First-principles data

Compound	Space group	System	Method	Remark	Result
clean RuAl(110) surface with an adsorbed Pt_5 cluster	-	lowest-energy flat-lying configuration	DFT-PBEsol	-	shortest Pt-Pt distance in the cluster 2.63 Å; distance to the nearest surface Al atom 2.41 Å; sum of the Bader charges of the cluster atoms -4.07 e; μ_spin(cluster), Hirshfeld 0.0 μ_B; metal–support adhesion energy of the whole cluster, with the free cluster held in its adsorbed shape (positive if bound) 18.39 eV
amorphous In-Zn-O with In:Zn = 1:3	-	O atom (bonded to 1 In and 3 Zn; 3.24 Å from the defect) at an O vacancy with one H 3.4 Å away (charge -1; as H on metal; the missing O was bonded to 4 Zn; the metals nearest to the vacant site are In at 1.8 Å, Zn at 1.9 Å, Zn at 1.9 Å, Zn at 2.7 Å and Zn at 3.1 Å)	DFT-r2SCAN	not checked against measurements; a learned potential made the glass; it may ionize in a larger cell; metals trap two of the electrons, and in HSE06 such forms are almost never as stable as charge +1; without the cell's charged background, about 0.2 eV higher per unit of positive charge; with the core hole its sign may differ	initial-state O 1s core-level shift (CLS) from the mean O binding energy in the defect-free film 0.20 eV; O 1s binding energy shift without final-state effects, relative to the same atom in the absence of the defect -0.01 eV
a-In-W-Zn-O (In:W:Zn = 3:1:2) containing an H_i defect	-	S4 (155-atom structural model)	DD-PBE0	a learned potential made the glass; not checked against measurements	charge transition level ε(+1/-1) below the CBM using the lowest-energy site of each charge state (-1 state restricted to the hydride) -0.21 eV; energy of the conduction band minimum relative to the (+1/-1) transition level, between each charge state's most favourable site 0.10 eV
W	Pm-3n	P migration by the interstitial mechanism, at the highest saddle for diffusion in three dimensions, P next to 5 W	DFT-r2SCAN	-	d_min(P-W) 2.15 Å; distance from P to the nearest ideal W lattice site 1.55 Å; site-to-site distance d for the P jump 2.53 Å
reaction TiCl4(g) + 2 SiH3CH3(g) → TiSi2(s) + 2 CH4(g) + 4 HCl(g)	-	-	ωB97M(2) with measured sublimation enthalpies and rev-vdW-DF2's formation energy of the solid	the same calculation in ωB97M-V missed its lab check	change in enthalpy on reaction, ΔH, at 298 K 1.65 eV
the reaction CH3OH* → CH3* + OH* on Mo(321) precovered with 1.2 C6H6 per nm²	-	1.67 nm² cell	harmonic transition-state theory on optB88-vdW//rev-vdW-DF2	the same calculation in rev-vdW-DF2 missed its lab check on clean surfaces' barriers; any barrier to entering the layer is left out	log₁₀ of the reaction probability per gas-surface collision at 300 °C, without blocking by the layer -0.1
GaSb	F-43m	recoiling Sb atom, bonded to 4 Ga, 144-atom cell at 0 K, kicked along [1 0.08 0.09], 55° from pointing at a bonded neighbour, on a line that passes 1.6 Å from the Ga atom 4.8 Å ahead, one trajectory after a recoil of 13.1 eV	RPBE on r2SCAN geometries	not checked against measurements	excess potential energy ΔE_pot over the pristine lattice at the trajectory's highest-energy snapshot 9.57 eV
the aqueous equilibrium [Cd(C2O4)(H2O)4] + C2O4²⁻ ⇌ [Cd(C2O4)2(H2O)2]²⁻ + 2 H2O	-	ligand, in any protonation state: oxalate	LC-ωPBE-D3(BJ)/SMD//B3LYP-D4 with no outer waters	the same calculation in ωB97M-V/SMD missed its lab check; the method's mean absolute error on like measurements is 10.4 log units	log10 K_assoc at T = 25 °C 9.6
gaseous N2	-	name: nitrogen	binary-encounter-Bethe (BEB) theory on G0W0 levels//ωB97X-D3(BJ)	this method missed its lab check	peak value of the total electron ionisation cross-section Q_ion 2.72 Å²
alpha-quartz germanium dioxide	-	complex of Y at the Ge position and Al at the Ge position, charge 0, atom: Al with 4 O at 1.70 to 1.87 Å, part of the defect	r2SCAN ΔSCF	such values missed their lab check, which had only other elements	Al 2p core-level shift with respect to Al_Ge in the -1 charge state 1.60 eV; initial-state Al 2p binding-energy shift with respect to the Al_Ge defect with charge -1 1.66 eV; final-state contribution to the Al 2p core-level shift relative to Al on the Ge site in charge state -1 -0.06 eV
gaseous Co(allyl)	-	name: (allyl)cobalt	B2GP-PLYP-D3(BJ)//ωB97X-D3(BJ)	not checked against measurements; this method's vertical and adiabatic electronic energies are in an impossible order, so at least one is poor	electron affinity (vertical) 0.31 eV
Pca2₁ HfO2 with 12.5% La on cation sites and 6.25% F on anion sites	-	σ = 0, Hf28La4O60F4 SQS (one configuration), monodomain, direction 1 = longest axis, direction 3 = +P defined from the fluorite structure	DFT (LDA)	not checked against measurements	piezoelectric coefficient e33 -1.14 C m⁻²; piezoelectric coefficient e31 -1.11 C m⁻²; piezoelectric coefficient e32 -1.00 C m⁻²; piezoelectric coefficient e15 -0.07 C m⁻²; piezoelectric coefficient e24 0.61 C m⁻²
a-InGaZnO4 at a low density of 4.75 g/cm³	-	O atom (bonded to 3 In and 1 Ga; to 3 In without the defect; 3.36 Å from the defect) at interstitial H (charge -1; as a hydroxyl; nearest metals Zn at 2.6 Å, Zn at 2.7 Å, In at 3.0 Å, Ga at 3.5 Å and In at 3.8 Å)	DFT-r2SCAN	not checked against measurements; a learned potential made the glass; the structure isn't a minimum in HSE06; metals trap two of the electrons, and in HSE06 such forms are almost never as stable as charge +1; includes a lasting rearrangement of the glass; without the cell's charged background, about 0.2 eV higher per unit of positive charge; with the core hole its sign may differ	initial-state O 1s core-level shift (CLS) from the mean O binding energy in the defect-free film -0.25 eV; O 1s binding energy shift without final-state effects, relative to the same atom in the absence of the defect -0.08 eV
hydroxylated anatase TiO2(001) with 4.7×10¹⁴ cm⁻² terminal OH groups	-	reaction OH* + tBuOH → OtBu* + H2O (surface group's replacement), lateral cell area of 1.28 nm²	transition-state theory on r2SCAN+rVV10	not checked against measurements; the products lie above the transition state	lg(k/s⁻¹), adsorbed state → TS, at 100 °C 9.8; lg(k/s⁻¹), adsorbed state → TS, at 200 °C 10.5; lg(k/s⁻¹), adsorbed state → TS, at 300 °C 11.0; lg(k/s⁻¹), adsorbed state → TS, at 400 °C 11.3
titanium monosilicide	Pnma	Sb interstitial migration, axes b < c < a	DFT-r2SCAN	-	QTAIM (Bader) net atomic charge of Sb at the saddle point -0.98 e; magnetic moment of Sb at the transition state 0 μ_B; saddle-point relaxation volume 34.6 Å^3; shortest Sb-Ti interatomic distance at the saddle point 2.41 Å; shortest Sb-Si interatomic distance at the saddle point 2.51 Å
perovskite BaZrO3 with 2 Na for Ba and 1 O vacancy in 8 formula units	-	lowest arrangement found, stress-free, space group Pmm2	DFT-PBEsol	not checked against measurements	ω_min of the optical phonons at Γ (39-atom cell, nonanalytic term excluded) 31 cm^-1; highest optic-mode wavenumber at the Brillouin-zone centre (cell of 39 atoms, LO–TO splitting omitted) 854 cm^-1